| Compound | Space group | Theory | Mixing enthalpy with respect to P3m1 YInSe3 and P3m1 YInS3 [meV per atom] |
|---|---|---|---|
| ordered YInSe0.5S2.5 | Cm, #8 | HSE06+D3 | 15.92 |